{"formula": "La3O8PuRb4", "sg": "#166", "xc": "r²SCAN+U", "average volume per atom [Å³/atom]": 19.5}